compound & symmetry & system & lab value & functional & remark & result \\
\hline
ZnTe & Pmmn & (010) surface, 19.8 Å film & ZnTe (F-43m): surface energy = 0.56 J/m² ((110) face, fracture energy, fracture experiments) & DFT (r2SCAN) & - & surface energy σ 0.2 J m⁻² \\
(110)-oriented HfCrRuAl surface & F-43m & 6.6 Å thick & - & DFT (r2SCAN) & - & magnetic moment 0.8 μ_B/atom \\
Sc4BBrCl4 & C2/m & neutral B interstitial, 30-atom cell, from the pure elements & - & PET-OMAD-S (machine-learned potential) & - & E_f 1.0 eV \\
Sr6SeTe5 & C2/m & I substituting for Te (site 1 of 3), 1 in 15 & - & AM05 & doubtful: it includes the strain energy of another functional's geometry & substitutional energy 0.5 eV \\
(001)-oriented RbCuTe₃ surface & C2/c & 11.5 Å thick & - & vdW-DF3-opt2 & - & near-Fermi-level density of states (DOS, window half-width ≈ 0.2 eV) 0.460 states/eV per atom \\
La₂Pt₃Al₄Sn & P-4m2 & gallium-on-tin substitution (GaSn), 1/4 substitution & - & DFT (r2SCAN) & - & unit cell dimension a 4.375 Å; c lattice constant 10.57 Å; mean dopant-site bond length (CN = 4) 2.558 Å; volume change per atom -0.834 % \\
(100)-oriented Pt₂Ni surface & I4/mmm & 5.4 Å thick & - & DFT (PBEsol) & - & surface energy σ 2.2 J m⁻² \\
Hf₂ZrS₂Se₄ & C2/m & - & - & MACE-MPA-0+D3(BJ) (machine-learned potential) & - & formation energy from the elements -1.5 eV atom⁻¹ \\
ScCoC₂ & - & (100) thin film, thickness ≈ 12 Å & - & GAM & - & near-Fermi-level density of states (DOS, window half-width ≈ 0.2 eV) 0.284 states/eV per atom \\
MgRh₄Zn₂Ge & P4/mmm & neutral antisite zinc on the rhodium sublattice (ZnRh), 32-atom supercell & - & DFT (r2SCAN) & - & average outward breathing displacement of the defect's nearest neighbours 0.005 Å; largest host-atom relaxation distance 0.117 Å \\
(100)-oriented Ba₃Ge₄ surface & Immm & 8.5 Å thick & - & DFT (PBEsol) & - & calculated band gap 0.0 eV \\
SnZnSeTe & P63mc & sheet, 2 layers & - & optB86b-vdW+U & - & calculated band gap 0.6 eV \\
ordered Mg₀.₇₅Zn₀.₂₅Cu₂ & Cm & platinum-on-copper substitution (PtCu) (site 3 of 4), 1/24 substitution & - & DFT (PBEsol) & - & near-Fermi-level density of states (DOS, window half-width ≈ 0.4 eV) 0.366 states/eV per atom \\
Ti10AlGa & C2/m & - & - & rSCAN & - & near-Fermi-level density of states (DOS, window half-width ≈ 0.4 eV) 1.188 states/eV per atom \\
Zn₃CdHg₂S₆ & P1 & - & - & PET-OMat-S (machine-learned potential) & - & B0 58 GPa \\
(11-20)-oriented Zr₃N₄ surface & R-3m & 6.8 Å thick & bulk Zr3N4 (cubic (c-Zr3N4), I-43d): band gap = 1.6 eV & HISS & - & calculated lowest direct bandgap 2.633 eV \\
Y4InSnC2 & P-6m2 & Pb substituting for In, 1 in 4 & - & rev-vdW-DF2 & - & near-Fermi-level density of states (DOS, window half-width ≈ 0.4 eV) 0.513 states/eV per atom \\
Mo2SSe2Te & Cm & - & - & r2SCAN+D3(BJ) & - & reciprocal of the direction-averaged inverse hole effective mass 1.110 m_0 \\
bixbyite In2O3 & Ia-3 & Au substituting for In (site 1 of 2), 1 in 16 & - & optB88-vdW & - & M_tot per cell 1.945 Bohr magnetons; largest local magnetic moment (spin contribution) 0.802 Bohr magnetons \\
CaNi₃Si₂ & P6/mmm & neutral nitrogen interstitial (Nᵢ), 36-atom supercell & - & DFT (LDA) & - & near-Fermi-level density of states (DOS, window half-width ≈ 0.4 eV) 0.517 states/eV per atom \\
LaI3 & Cmcm & sheet, 2 layers & - & TASK & - & CBM depth below vacuum 3.3 eV \\
ordered V₆Zn₀.₅Hg₁.₅N & I4mm & - & - & SevenNet-0 (machine-learned potential) & - & Hill-averaged shear modulus GH 43.96 GPa; Hill-averaged Young's modulus 121.1 GPa; highest Γ-point phonon frequency of the simulation cell 526.4 cm^-1; ΔE_mix vs. P4/mmm V₆Zn₂N and P4/mmm V₆Hg₂N -16.32 meV/atom; Voigt-Reuss-Hill Poisson ratio ν_VRH 0.378; longitudinal wave velocity of the polycrystalline aggregate 5.049 km/s \\
MgCu8In3 & Cm & Ge substituting for In (next to 12 Cu, 1 In and 3 Mg), 1 in 9 & - & DFT (r2SCAN) & - & unit cell dimension a 8.565 Å; unit cell dimension b 4.944 Å; c lattice constant 8.603 Å; mean dopant-site bond length (CN = 16) 2.915 Å; volume change per atom -0.704 % \\
InZnBr₃ & P1 & mercury-on-zinc substitution (HgZn) (site 1 of 2), 1/6 substitution & - & hybrid DFT (HSE06) & doubtful: it includes the strain energy of another functional's geometry & substitutional energy 1.5 eV \\